HSE06 on r²SCAN geometries predicts that an O atom (bonded to 1 In, 1 Ga and 1 Zn; 3.59 Å from the defect) at interstitial H (charge -1; as H on metal; nearest metals In at 1.8 Å, Zn at 2.1 Å, In at 2.8 Å, Ga at 3.1 Å and Zn at 3.3 Å) in amorphous InGaZnO₄ cooled from the melt at 270 K/ps (remark: such values missed their lab check; a learned potential made the glass; usually not the lowest form at this charge; includes a lasting rearrangement of the glass; the sign means little, as η is near 1) has a C_Q(¹⁷O) of -4.48 MHz.